{"formula": "CsPbCl3(110) (Pm-3m) on ZnSe(110) (F-43m)", "xc": "r2SCAN+rVV10", "work of separation [J/m²]": 0.387, "shortest interfacial contact distance [Å]": 2.40, "potential step due to the interface dipole [eV]": -0.865}
{"formula": "LiGa(111) (Fd-3m) on K2O(111) (Fm-3m)", "xc": "r2SCAN+rVV10", "remark": "this method failed a lab check: work of separation", "work of separation [J/m²]": 1.16}